Computed values

transition-state theory on optB88-vdW//r2SCAN+rVV10 run on clean Cu(111) surface, reaction [C4H4N]* + Hf(NMe2)4 → NMe2* + [C4H4N]Hf(NMe2)3* (Hf(NMe2)4 = tetrakis(dimethylamido)hafnium) at a full inhibitor layer of pyrrole (bound by pyrrole → C4H4N* + ½ H2; 4.0 per nm²), less one molecule per cell,, 1.48 nm² cell, gas at 10 Pa (remark: not checked against measurements; with estimated vibrations) finished: log10(k/s⁻¹) from the adsorbed state at 250 °C = 9.3
ωB97X-D3(BJ) run on gaseous SeCl(SH), name: chloro(sulfanyl)selenium finished: energy of zero-point vibrations = 0.311 eV
r2SCAN+rVV10 run on (Sc_Ga, V_N) defect pair at the 180° domain wall parallel to (21-30) in hexagonal wurtzite GaN, an IDB* with a kink every 2½ cells, whose step moves those kinks, charge +1, defect at (0.333, 0.667, 0) and (0.333, 0.667, -0.5) of the non-polar parent's cell, one defect per 87 Å² of wall (remark: not checked against measurements) finished: energy barrier for moving the defect-free domain wall over the same wall area = 1.138 eV
HSE06 run on rutile TiO2 (P42/mnm, No. 136), Al on the Ti site, with the pure elements as reservoirs (remark: a hybrid suits this metal reservoir poorly; not checked against measurements) finished: formation energy (E_F = E_g/2) = 1.79 eV, most stable charge state with the Fermi level at midgap = -1 e, formation energy E_f of the defect with charge -1 for a Fermi level at the top of the valence band = 3.49 eV
r2SCAN+rVV10 run on Si0.5Ge0.5(100), with OH on each dimer's Si and H on its Ge, on alternate sides of the row, band of the Ge-H stretch of GeH bonded to two Ge and Si (mixed with the Ge-H stretch of GeH bonded to Ge and two Si; one mode per cell), 1.2 nm² cell (remark: not checked against measurements; this method's intensities are noisy on Si and Ge, and weak ones by twofold or more; one random arrangement of the alloy) finished: out-of-plane IR intensity per cell = 100 km/mol
RPBE//rev-vdW-DF2 run on cleavage of oxygen from surface-bound CH3C(CH3)O, with CH3CCH3 and O both staying adsorbed, on C54-TiSi2(111) terminated by silicon (remark: not checked against measurements) finished: reaction energy with each species adsorbed separately = -0.50 eV
HSE06-D3(BJ)//r2SCAN+rVV10 run on amorphous HfO2 with 6.7×10¹⁴ OH/cm², C6H6 adsorbed, 1.19 nm² cell (remark: not checked against measurements; one patch of a glass that a learned potential made) finished: molecular adsorption energy (negative if bound) = -0.89 eV
PBEsol on HSE06 geometries run on diamond cubic Si (Fd-3m), Sn on Si's site next to a vacancy of Si, charge +1, spin 1/2, about C2h symmetry, nucleus: Si with 3 Si at 2.35 to 2.39 Å and 1 Sn at 2.87 Å, with the most spin, mean of 2 alike (remark: sensitive to the k-mesh) finished: Voronoi atomic spin population ρ = 0.138 electrons
optB88-vdW//rev-vdW-DF2 run on splitting of CHNH2* into NH2* + CH* on the mixed nickel/silicon-terminated NiSi(111) surface (remark: not checked against measurements) finished: reaction energy with each species adsorbed separately = -0.57 eV
PBEsol run on Ru (P63/mmc, No. 194), Ru vacancy at the prismatic ⟨a⟩ edge dislocation, Burgers vector 1/3⟨11-20⟩, line along [0001], glide plane (1-100), one defect per 8.5 Å of line finished: distance from the dislocation core center to the most stable site = 0.6 Å
r2SCAN run on BiPd (Cmc21, No. 36), r2SCAN structure, axes b < a < c finished: ρλ along the a axis at constant λ = 14.5 ×10⁻¹⁶ Ω m², (ρ₀λ)_b, constant mean free path = 14.3 ×10⁻¹⁶ Ω m², c-axis ρ₀λ figure of merit in the constant-mean-free-path approximation = 15.6 ×10⁻¹⁶ Ω m², resistivity × mean free path (constant MFP, based on direction-averaged conductivity) = 14.8 ×10⁻¹⁶ Ω m²
PBEsol run on clean Ta-terminated θ-TaN(0001) surface with an adsorbed Al_6 cluster, lowest form found, unreacted with the surface (remark: the same calculation in r2SCAN+rVV10 missed its lab check; a larger cell may hold a lower, longer shape) finished: energy required to detach a single atom from the cluster onto the bare surface as an isolated adatom = 1.11 eV, fragmentation energy into adsorbed clusters of 4 and 2 atoms = 1.87 eV
r2SCAN run on a-InGaZnO (In:Ga:Zn = 1:4:1), In atom (bonded to 5 O; to 6 O without the defect; 2.51 Å from the defect) at an O vacancy (charge +2; the missing O was bonded to 1 In and 2 Ga; nearest metals Ga at 2.4 Å, In at 2.5 Å, Ga at 2.9 Å, Ga at 2.9 Å and Ga at 3.3 Å) (remark: not checked against measurements; a learned potential made the glass; without the cell's charged background, about 0.2 eV higher per unit of positive charge; with the core hole its sign may differ) finished: ΔE_B(In 1s, initial state) with respect to the pristine-film In average = 0.20 eV, initial-state indium 1s core-electron binding energy minus that of the same atom without the defect = 0.48 eV
transition-state theory on optB88-vdW//r2SCAN+rVV10 run on amorphous MoO3 with 4.1 OH per nm² (a model of molybdenum's native oxide), reaction [C2H5O]* + MoCl5 → Cl* + [C2H5O]MoCl4 at a full inhibitor layer of ethanol (bound by EtOH + OH* → C2H5O* + H2O; 3.4 per nm²), less one molecule per cell,, 1.46 nm² cell, gas at 10 Pa (remark: not checked against measurements; in the adsorbed product the ligand only bridges to the surface; one patch of a glass that a learned potential made; with estimated vibrations) finished: log10 of the net rate per site in s⁻¹ at 250 °C, for this reaction in the absence of competing ones = 4.0, log10 of the net rate per site in s⁻¹ at 400 °C, for this reaction in the absence of competing ones = 3.5, log10 of the net rate per site in s⁻¹ at 550 °C, for this reaction in the absence of competing ones = 2.7
LAK on r2SCAN+rVV10 geometries run on 2H-WSe2 (P63/mmc) with Ta on 3.12% of the W sites (5.0×10²⁰ cm⁻³), bulk layered crystal, periodic array of neutral dopants, at the undoped r2SCAN+rVV10 lattice, no spin-orbit coupling (remark: not checked against measurements) finished: E_V(doped) − E_V(undoped) with the host cores aligned = 0.062 eV, Bloch character retained by the valence band edge = 97 %, Ta contribution to the valence band maximum = 3.1 %, shift of the conduction band minimum on doping, referenced to the host atomic cores = 0.027 eV, spectral weight P_Km(k) of the conduction band edge state = 98 %, Ta contribution to the conduction band minimum = 0.7 %
one-shot HSE06 on r2SCAN+rVV10 orbitals and geometries run on isolated slab with 2 metal-atom layers built from bulk P21/c ZrO2 in the (111) orientation, bare (remark: not checked against measurements) finished: specific surface energy (mean of both faces) = 1.2 J/m², energy difference E − E_m (m: bulk monoclinic P21/c phase) = 941.8 meV per cation